First-principles data

Fe₃Ni₆Rh in No. 11 was studied in r2SCAN, where its enthalpy of formation equals -0.07 eV per atom. Within r2SCAN+U, Rb₃Na₂UF₉ in No. 164 is found to have an enthalpy of formation of -3.30 eV per atom. YCuGa₅ in No. 123 was studied in r2SCAN, where its enthalpy of formation equals -0.33 eV per atom. Within r2SCAN, IrPd₂Pt₉ in No. 123 is found to have an enthalpy of formation of 0.01 eV per atom. La₂ZnIrO₆ in No. 148 was studied in r2SCAN, where its enthalpy of formation equals -2.47 eV per atom. Within r2SCAN+rVV10, TlPdPuSe₃ in No. 63 is found to have an enthalpy of formation of -0.99 eV per atom. BaInF₅ in No. 26 was studied in r2SCAN, where its enthalpy of formation equals -3.42 eV per atom. FeGe in I4/mmm was studied in r2SCAN, where its enthalpy of formation equals 0.05 eV per atom. type-I clathrate Sr₄Si₂₃ was studied in r2SCAN, where its enthalpy of formation equals -0.10 eV per atom. Cs₂Ag₂MnBr₆ in No. 166 was studied in r2SCAN+U+rVV10, where its enthalpy of formation equals -1.21 eV per atom. Within r2SCAN+rVV10, C₄H₁₀DyN₃O₁₂ in No. 2 is found to have an enthalpy of formation of -0.97 eV per atom. Y₃Pt₄Si₄ in No. 71 was studied in r2SCAN, where its enthalpy of formation equals -1.17 eV per atom. Y2Cu3Zn in Cm was studied in r2SCAN, where its enthalpy of formation equals -0.29 eV per atom. Within r2SCAN, ScZrRh₂ in No. 123 is found to have an enthalpy of formation of -0.94 eV per atom. Ag₂BiCl₅ in No. 15 was studied in r2SCAN+rVV10, where its enthalpy of formation equals -0.93 eV per atom. Cs2TlIrBr6 in Fm-3m was studied in r2SCAN+rVV10, where its enthalpy of formation equals -1.18 eV per atom. Sc3Pt2In3 in P-62m was studied in r2SCAN, where its enthalpy of formation equals -0.96 eV per atom. YFe5P3 in Pnma was studied in r2SCAN, where its enthalpy of formation equals -0.62 eV per atom. Within r2SCAN, Na₃CaB₅O₁₀ in No. 2 is found to have an enthalpy of formation of -2.62 eV per atom. Within r2SCAN, La8Zn2Sn in C2/m is found to have an enthalpy of formation of -0.30 eV per atom. Within r2SCAN, YCrPoO₆ in No. 163 is found to have an enthalpy of formation of -2.12 eV per atom. Within r2SCAN, TiV₄Ru₅ in No. 123 is found to have an enthalpy of formation of -0.40 eV per atom. MgAgZnAl₂ in No. 107 was studied in r2SCAN, where its enthalpy of formation equals 0.00 eV per atom. NiPdCu₂ in No. 59 was studied in r2SCAN, where its enthalpy of formation equals 0.01 eV per atom. Within r2SCAN, TaWCr₄ in No. 216 is found to have an enthalpy of formation of 0.17 eV per atom. CsK2PuO5 in Immm was studied in r2SCAN, where its enthalpy of formation equals -2.28 eV per atom. LaAl₄Am₃O₁₂ in No. 5 was studied in r2SCAN, where its enthalpy of formation equals -3.37 eV per atom. Na₃Y₂UTe₆ in No. 12 was studied in r2SCAN+rVV10, where its enthalpy of formation equals -1.44 eV per atom. Within r2SCAN, Ag₆AuIn in No. 123 is found to have an enthalpy of formation of -0.05 eV per atom. Within r2SCAN+rVV10, AuSn3P in P21/m is found to have an enthalpy of formation of 0.00 eV per atom. Within r2SCAN, YRuIn₂ in No. 63 is found to have an enthalpy of formation of -0.43 eV per atom. Sr₂Rh₅Si₄ in No. 69 was studied in r2SCAN, where its enthalpy of formation equals -0.92 eV per atom.